| Compound | Case | Theory | Remark | Result |
|---|---|---|---|---|
| free-standing (111) slab of monoclinic (P21/c) Hf<sub>0.5</sub>Zr<sub>0.5</sub>O<sub>2</sub> with 8 cation layers | clean slab, Hf planes alternating with Zr planes, in-plane lattice optimized, areas referred to the as-cut slab | r²SCAN+rVV10 | not checked against measurements | bond length averaged over cation layer 1 counting inward from the surface with the higher vacuum level E<sub>vac</sub> 2.103 angstrom; bond length averaged over cation layer 2 counting inward from the surface with the higher vacuum level E<sub>vac</sub> 2.125 angstrom; bond length averaged over cation layer 3 counting inward from the surface with the higher vacuum level E<sub>vac</sub> 2.127 angstrom; bond length averaged over cation layer 4 counting inward from the surface with the higher vacuum level E<sub>vac</sub> 2.128 angstrom; bond length averaged over cation layer 5 counting inward from the surface with the higher vacuum level E<sub>vac</sub> 2.128 angstrom; bond length averaged over cation layer 6 counting inward from the surface with the higher vacuum level E<sub>vac</sub> 2.127 angstrom |
| free-standing (111) slab of monoclinic (P21/c) ZrO<sub>2</sub> with 5 cation layers | substitutional NH on O sites, 2 per side per 49 Å² cell | r²SCAN+rVV10 | not checked against measurements | mean metal–ligand bond distance ⟨d⟩ in metal layer 1 numbered from the surface and averaged over the two faces 2.136 angstrom; mean metal–ligand bond distance ⟨d⟩ in metal layer 2 numbered from the surface and averaged over the two faces 2.144 angstrom; mean metal–ligand bond distance ⟨d⟩ in metal layer 3 numbered from the surface and averaged over the two faces 2.140 angstrom |
| a free-standing (010) film of 6 cation layers cut from antipolar orthorhombic (Pbca) HfO2 | indexed on a 10.0 × 5.2 × 5.0 Å cell, at +3% biaxial strain, bare | r²SCAN+rVV10 | not checked against measurements | mean metal–ligand bond distance ⟨d⟩ in metal layer 1 numbered from the surface and averaged over the two faces 2.046 angstrom; mean metal–ligand bond distance ⟨d⟩ in metal layer 2 numbered from the surface and averaged over the two faces 2.132 angstrom; mean metal–ligand bond distance ⟨d⟩ in metal layer 3 numbered from the surface and averaged over the two faces 2.148 angstrom |
| isolated TiO<sub>2</sub>(110) slab of 4 cation planes built from the α-PbO<sub>2</sub>-like Pbcn phase | clean slab, indexed to a 4.5 × 5.5 × 4.9 Å bulk cell | r²SCAN+rVV10 | not checked against measurements | mean metal–ligand bond distance ⟨d⟩ in metal layer 1 numbered from the surface and averaged over the two faces 1.909 angstrom; mean metal–ligand bond distance ⟨d⟩ in metal layer 2 numbered from the surface and averaged over the two faces 1.941 angstrom |